O₃ on hydroxylated α-cristobalite SiO₂(101) with 4.9 Q3 silanols per nm², coverage 0.61 × 10¹⁴ cm⁻², molecular state | r²SCAN+rVV10 | d_min(H···O) for O-H···O hydrogen bonds donated by the surface: 2.06 Å | largest Δr(O–O) upon adsorption: 0.007 Å
SiMe3(NEt2) adsorbed on TiN(111), with a full layer of O in the places of the next N, and H on one O in three, coverage 1.08 × 10¹⁴ cm⁻², molecular state | r²SCAN+rVV10 (remark: an idealized termination) | shortest O-H···N hydrogen bond length, from surface H to acceptor N: 1.58 Å | largest Δr(Si–N) upon adsorption: 0.059 Å | largest Δr(C–N) upon adsorption: 0.033 Å
adsorbed HBr on β-Si₃N₄(0001) with surface densities of 6.0 nm⁻² OH and 6.0 nm⁻² NH, coverage 0.67 × 10¹⁴ cm⁻², molecular state | r²SCAN+rVV10 (remark: the surface is metastable, as it has a lower form) | shortest H···O hydrogen-bond distance (adsorbate Br-H donor): 1.67 Å | largest Δr(Br–H) upon adsorption: 0.052 Å
NO on the 2×1 Si(100) surface, each dimer half OH- and half H-terminated, with the OH ends all on one side of the row, coverage 0.85 × 10¹⁴ cm⁻², molecular state | r²SCAN+rVV10 (remark: at best metastable, as a reacted form is lower in r2SCAN+rVV10) | shortest O-H···N hydrogen bond length, from surface H to acceptor N: 2.07 Å | largest Δr(N–O) upon adsorption: -0.002 Å